First-principles data

DFT-PBEsol run on In₂Si₂O₇ (C2/m) finished: static permittivity = 9.4
DFT-PBEsol run on Zn₄Li₄As₃P (P4̄3m) (remark: doubtful) finished: static permittivity = 17.4